First-principles data

Calculations on a neutral Se atom on As's site in clean GaAs(001)(2×4)-β2 (lateral cell area of 2.55 nm²) with r2SCAN+rVV10 (remark: this method missed its lab check; the reference has a trapped carrier, so it depends on that one's depth) yield a segregation energy from the seventh atomic layer to the top atomic layer (negative if favourable) of -0.57 eV and a segregation energy from the seventh atomic layer to the fifth atomic layer (negative if favourable) of -0.21 eV.

With r2SCAN+rVV10, we obtain for a neutral Si atom on As's site in clean GaAs(001)(2×4)-β2 (lateral cell area of 2.55 nm²) (remark: this method missed its lab check; a carrier lies partly on the slab's underside; may include the trapping of the dopant's carrier) a segregation energy from the seventh atomic layer to the top atomic layer (negative if favourable) of -0.20 eV, a segregation energy from the seventh atomic layer to the third atomic layer (a fourfold site) (negative if favourable) of -0.24 eV, a segregation energy from the seventh atomic layer to the third atomic layer (a threefold site next to one anion) (negative if favourable) of -0.32 eV and a segregation energy from the seventh atomic layer to the fifth atomic layer (negative if favourable) of 0.01 eV.